Within r2SCAN+rVV10, As4SeS2 in Pnma is found to have a formation energy per atom of -0.11 eV atom⁻¹.
Within r2SCAN+rVV10, PbHfS3 in Pnma is found to have a formation energy per atom of -1.33 eV atom⁻¹.
TaCuGa2 in P4/mmm was studied in r²SCAN, where its formation energy per atom equals -0.20 eV atom⁻¹.
NaMg7GeV15O32 in P1 was studied in r2SCAN+U, where its formation energy per atom equals -2.63 eV atom⁻¹.